## bismuth(III) telluride (space group R-3m, #166), free-standing 2D crystal, 2 layers
PBE+D3(BJ) results
cleavage energy: 0.45 J/m2